DFT results

bare amorphous InGaZnO4, surface Zn atom (bonded to 3 O, and to O of the adsorbate; 1.6 Å below the adsorbate-free surface's top heavy atom) beside intact adsorbed hexafluoroacetylacetone (enol), coverage 0.86 per nm²; r²SCAN ΔSCF on r²SCAN+rVV10 geometries (remark: its lab check passed, but had no case like this; one small patch, and a learned potential made the glass; at best metastable, as a reacted form is lower; a bond of the surface opens); ΔEB(Zn 2p3/2) relative to the substrate line: 0.14 eV; initial-state contribution to the Zn 2p3/2 core-level shift relative to the substrate peak: -0.06 eV; relaxation contribution to the Zn 2p3/2 chemical shift with respect to the substrate peak: 0.20 eV